Computed values

Task: estimate the r2SCAN+U result for Cr7(PO4)6 (space group P-1, triclinic).
Answer: single-crystal elastic constant C11 351 GPa, single-crystal elastic constant C12 68.9 GPa, single-crystal elastic constant C13 72.3 GPa, single-crystal elastic constant C22 223 GPa, single-crystal elastic constant C23 122 GPa and single-crystal elastic constant C33 206 GPa

Q: What does r2SCAN give for Cu3VTe3Se (space group R3m, rhombohedral)?
A: The single-crystal elastic constant C11 is 68.5 GPa, the single-crystal elastic constant C12 is 22.9 GPa, the single-crystal elastic constant C13 is 19.7 GPa, the single-crystal elastic constant C33 is 59.3 GPa, the single-crystal elastic constant C44 is 20.7 GPa and the single-crystal elastic constant C14 is 0.6 GPa.

Q: What does r2SCAN+rVV10 give for LiTl2PaS4 (space group P2/m)?
A: The single-crystal elastic constant C44 is 29.3 GPa, the single-crystal elastic constant C55 is 24.9 GPa, the single-crystal elastic constant C66 is 16.6 GPa, the single-crystal elastic constant C15 is -12.0 GPa, the single-crystal elastic constant C25 is 7.8 GPa and the single-crystal elastic constant C35 is -6.4 GPa.

Q: What does r2SCAN+rVV10 give for the Ba-Pd-Bi compound Ba2PdBi3 (space group Pmm2, orthorhombic)?
A: The single-crystal elastic constant C11 is 48.8 GPa, the single-crystal elastic constant C12 is 17.8 GPa, the single-crystal elastic constant C13 is 16.7 GPa, the single-crystal elastic constant C22 is 87.4 GPa, the single-crystal elastic constant C23 is 52.2 GPa and the single-crystal elastic constant C33 is 69.2 GPa.

Task: estimate the r2SCAN+rVV10 result for SeF4 (space group P212121).
Answer: single-crystal elastic constant C11 13.6 GPa, single-crystal elastic constant C12 9.9 GPa, single-crystal elastic constant C13 11.8 GPa, single-crystal elastic constant C22 17.7 GPa, single-crystal elastic constant C23 14.5 GPa and single-crystal elastic constant C33 26.6 GPa

Q: What does r2SCAN give for Ru2AsP3 (space group Pm)?
A: The single-crystal elastic constant C46 is -1.2 GPa.

Task: estimate the r2SCAN result for zirconium niobium oxide (ZrNb3O6) (space group R-3, rhombohedral).
Answer: single-crystal elastic constant C11 234 GPa, single-crystal elastic constant C12 114 GPa, single-crystal elastic constant C13 102 GPa, single-crystal elastic constant C33 226 GPa, single-crystal elastic constant C44 82.7 GPa and single-crystal elastic constant C14 22.3 GPa

Task: estimate the r2SCAN+U+rVV10 result for Fe(BF4)2 (space group C2/m, monoclinic).
Answer: single-crystal elastic constant C44 14.3 GPa, single-crystal elastic constant C55 20.7 GPa, single-crystal elastic constant C66 6.1 GPa, single-crystal elastic constant C15 -12.6 GPa, single-crystal elastic constant C25 -5.7 GPa and single-crystal elastic constant C35 -0.7 GPa

Q: What does r2SCAN give for zirconium iridium silicide (Zr3Ir7Si4) (space group C2/m, monoclinic)?
A: The single-crystal elastic constant C44 is 114 GPa, the single-crystal elastic constant C55 is 116 GPa, the single-crystal elastic constant C66 is 158 GPa, the single-crystal elastic constant C15 is -15.5 GPa, the single-crystal elastic constant C25 is 6.2 GPa and the single-crystal elastic constant C35 is 13.2 GPa.

Q: What does r2SCAN give for Ca2SiO4 (space group C2/c)?
A: The single-crystal elastic constant C11 is 219 GPa, the single-crystal elastic constant C12 is 64.0 GPa, the single-crystal elastic constant C13 is 46.8 GPa, the single-crystal elastic constant C22 is 107 GPa, the single-crystal elastic constant C23 is 23.0 GPa and the single-crystal elastic constant C33 is 147 GPa.

Q: What does r2SCAN give for lanthanum rhodium zinc germanide (LaRhZnGe2) (space group I-4m2, tetragonal)?
A: The single-crystal elastic constant C11 is 170 GPa, the single-crystal elastic constant C12 is 65.2 GPa, the single-crystal elastic constant C13 is 85.5 GPa, the single-crystal elastic constant C33 is 157 GPa, the single-crystal elastic constant C44 is 46.3 GPa and the single-crystal elastic constant C66 is 42.4 GPa.

Task: estimate the r2SCAN+rVV10 result for La6IrP2Se3 (space group C2/m).
Answer: single-crystal elastic constant C11 156 GPa, single-crystal elastic constant C12 34.5 GPa, single-crystal elastic constant C13 41.9 GPa, single-crystal elastic constant C22 121 GPa, single-crystal elastic constant C23 62.1 GPa and single-crystal elastic constant C33 116 GPa

Q: What does r2SCAN give for VIrSn (space group F-43m)?
A: The single-crystal elastic constant C11 is 257 GPa, the single-crystal elastic constant C12 is 142 GPa and the single-crystal elastic constant C44 is 57.0 GPa.

Q: What does r2SCAN give for BaP3 (space group C2/m)?
A: The single-crystal elastic constant C44 is 18.8 GPa, the single-crystal elastic constant C55 is 31.4 GPa, the single-crystal elastic constant C66 is 35.4 GPa, the single-crystal elastic constant C15 is -5.4 GPa, the single-crystal elastic constant C25 is 1.5 GPa and the single-crystal elastic constant C35 is 2.0 GPa.

Task: estimate the r2SCAN result for YNpO4(OH)2 (space group P-1, triclinic).
Answer: single-crystal elastic constant C45 -0.3 GPa, single-crystal elastic constant C46 1.5 GPa and single-crystal elastic constant C56 -25.6 GPa

Q: What does r2SCAN+rVV10 give for GaSbO3 (space group R-3, rhombohedral)?
A: The single-crystal elastic constant C11 is 195 GPa, the single-crystal elastic constant C12 is 64.3 GPa, the single-crystal elastic constant C13 is 13.6 GPa, the single-crystal elastic constant C33 is 25.4 GPa, the single-crystal elastic constant C44 is 11.9 GPa and the single-crystal elastic constant C14 is 2.7 GPa.

Task: estimate the r2SCAN+rVV10 result for C4H4N4Cl2 (space group P21/c, monoclinic).
Answer: single-crystal elastic constant C46 -0.6 GPa

Task: estimate the r2SCAN result for thallium silver fluoride (TlAg6F12) (space group R-3, rhombohedral).
Answer: single-crystal elastic constant C15 -1.7 GPa

Task: estimate the r2SCAN result for YRh2GaSi (space group P4/nmm).
Answer: single-crystal elastic constant C11 195 GPa, single-crystal elastic constant C12 137 GPa, single-crystal elastic constant C13 135 GPa, single-crystal elastic constant C33 195 GPa, single-crystal elastic constant C44 51.4 GPa and single-crystal elastic constant C66 71.6 GPa

Q: What does r2SCAN give for yttrium palladium germanide (Y3PdGe3) (space group C2/m, monoclinic)?
A: The single-crystal elastic constant C11 is 163 GPa, the single-crystal elastic constant C12 is 67.5 GPa, the single-crystal elastic constant C13 is 46.4 GPa, the single-crystal elastic constant C22 is 168 GPa, the single-crystal elastic constant C23 is 60.5 GPa and the single-crystal elastic constant C33 is 162 GPa.

Task: estimate the r2SCAN result for yttrium iron silicide (YFe3Si2) (space group P63/mmc, hexagonal).
Answer: single-crystal elastic constant C11 259 GPa, single-crystal elastic constant C12 119 GPa, single-crystal elastic constant C13 49.5 GPa, single-crystal elastic constant C33 194 GPa and single-crystal elastic constant C44 80.1 GPa

Task: estimate the r2SCAN+rVV10 result for C5H5AgO4 (space group P21, monoclinic).
Answer: single-crystal elastic constant C44 7.2 GPa, single-crystal elastic constant C55 8.5 GPa, single-crystal elastic constant C66 6.7 GPa, single-crystal elastic constant C15 8.3 GPa, single-crystal elastic constant C25 2.0 GPa and single-crystal elastic constant C35 -4.2 GPa

Task: estimate the r2SCAN result for yttrium iron carbide (Y2Fe2C3) (space group C2/m, monoclinic).
Answer: single-crystal elastic constant C44 85.7 GPa, single-crystal elastic constant C55 85.4 GPa, single-crystal elastic constant C66 63.5 GPa, single-crystal elastic constant C15 -18.3 GPa, single-crystal elastic constant C25 2.5 GPa and single-crystal elastic constant C35 -10.6 GPa

Q: What does r2SCAN give for yttrium silver selenide (Y5AgSe4) (space group C2/m, monoclinic)?
A: The single-crystal elastic constant C11 is 112 GPa, the single-crystal elastic constant C12 is 67.2 GPa, the single-crystal elastic constant C13 is 43.6 GPa, the single-crystal elastic constant C22 is 130 GPa, the single-crystal elastic constant C23 is 34.5 GPa and the single-crystal elastic constant C33 is 134 GPa.

Q: What does r2SCAN give for the Sc-Ni-Rh compound Sc5NiRh4 (space group P4/mmm, tetragonal)?
A: The single-crystal elastic constant C11 is 228 GPa, the single-crystal elastic constant C12 is 84.4 GPa, the single-crystal elastic constant C13 is 117 GPa, the single-crystal elastic constant C33 is 190 GPa, the single-crystal elastic constant C44 is 56.6 GPa and the single-crystal elastic constant C66 is 55.3 GPa.

Task: estimate the r2SCAN+U result for Ag2MnTeO6 (space group R3, rhombohedral).
Answer: single-crystal elastic constant C11 211 GPa, single-crystal elastic constant C12 102 GPa, single-crystal elastic constant C13 73.8 GPa, single-crystal elastic constant C33 144 GPa, single-crystal elastic constant C44 1.1 GPa and single-crystal elastic constant C14 6.0 GPa

Task: estimate the r2SCAN+U result for magnesium nickel oxide (Mg2Ni3O8) (space group C2/m, monoclinic).
Answer: single-crystal elastic constant C11 271 GPa, single-crystal elastic constant C12 88.1 GPa, single-crystal elastic constant C13 124 GPa, single-crystal elastic constant C22 323 GPa, single-crystal elastic constant C23 103 GPa and single-crystal elastic constant C33 260 GPa

Task: estimate the r2SCAN result for Ba3Ga2NbO9 (space group P-3m1).
Answer: single-crystal elastic constant C11 281 GPa, single-crystal elastic constant C12 105 GPa, single-crystal elastic constant C13 93.6 GPa, single-crystal elastic constant C33 294 GPa, single-crystal elastic constant C44 74.9 GPa and single-crystal elastic constant C14 16.6 GPa

Q: What does r2SCAN+rVV10 give for yttrium rhodium telluride (Y6RhTe5) (space group C2/m, monoclinic)?
A: The single-crystal elastic constant C11 is 96.3 GPa, the single-crystal elastic constant C12 is 27.8 GPa, the single-crystal elastic constant C13 is 36.6 GPa, the single-crystal elastic constant C22 is 95.8 GPa, the single-crystal elastic constant C23 is 35.6 GPa and the single-crystal elastic constant C33 is 89.1 GPa.

Task: estimate the r2SCAN result for β-Ca(BH4)2 (space group P42/m, tetragonal).
Answer: single-crystal elastic constant C11 28.7 GPa, single-crystal elastic constant C12 12.2 GPa, single-crystal elastic constant C13 12.0 GPa, single-crystal elastic constant C33 59.4 GPa, single-crystal elastic constant C44 11.5 GPa and single-crystal elastic constant C66 12.1 GPa

Task: estimate the r2SCAN result for La2Si2O7 (space group P1, triclinic).
Answer: single-crystal elastic constant C44 56.7 GPa, single-crystal elastic constant C55 44.0 GPa, single-crystal elastic constant C66 49.9 GPa, single-crystal elastic constant C14 -2.8 GPa, single-crystal elastic constant C15 -0.5 GPa and single-crystal elastic constant C16 -7.3 GPa

Task: estimate the r2SCAN+rVV10 result for barium bismuth arsenide (BaBiAs) (space group P21/m, monoclinic).
Answer: single-crystal elastic constant C11 64.3 GPa, single-crystal elastic constant C12 32.5 GPa, single-crystal elastic constant C13 28.6 GPa, single-crystal elastic constant C22 66.9 GPa, single-crystal elastic constant C23 5.1 GPa and single-crystal elastic constant C33 59.8 GPa